Calculated properties

## monoclinic HfO2 (-111) surface after fluorination (18.3 × 10¹⁴ F atoms/cm²), surface Hf atom (bonded to 3 O and 4 F, and to I of the adsorbate; 1.9 Å below the adsorbate-free surface's top heavy atom) beside reacted HfI4 (split into HfI3 (on F) and I (on Hf)), surface coverage 0.76 nm⁻²
PBEsol ΔSCF on r2SCAN+rVV10 geometries results
remark: its lab check passed, but had no case like this; the surface is metastable, as it has a lower form; other products may be lower; less sure, as electrons probably drifted into a level that the hole pulls down; less sure for a transition metal in a compound
Hf 4f7/2 chemical shift referenced to the substrate's own Hf 4f7/2 line: 0.39 eV